Simulation summary

TbAuHg6 (space group Fm-3m) by r²SCAN => crystal density 13.69 g/cm3, energy relative to competing phases 186 meV/atom, density of states at the Fermi level 0.54 per eV per atom
NaSbTeO₆ (space group R3) by r²SCAN => crystal density 4.66 g/cm3, E_coh 3.97 eV/atom
Na₂Au₃Al (space group R3̄m) by r²SCAN => crystal density 9.47 g/cm3, energy relative to competing phases -29 meV/atom, E_coh 3.09 eV/atom, density of states at the Fermi level 0.21 per eV per atom
BaRh₂PbSb (space group I4mm) by r²SCAN => crystal density 8.74 g/cm3, E_coh 4.26 eV/atom, density of states at the Fermi level 0.51 per eV per atom